wurtzite AlN, C_Al defect, charge-state-specific ground-state geometry; HSE06 (remark: not checked against measurements); Fermi level above EV at which the stable charge state changes between 0 and -1, for a hydrostatic volume change of +1.5%: 3.994 eV; thermodynamic transition level ε(0/-1) relative to the valence band maximum under +2% biaxial strain in the (001) plane: 3.863 eV; CTL (0/-1) from the valence band edge at -1% strain, [100] uniaxial loading, most favourable orientation: 4.038 eV; CTL (0/-1) from the valence band edge at +1% strain, [100] uniaxial loading, most favourable orientation: 3.983 eV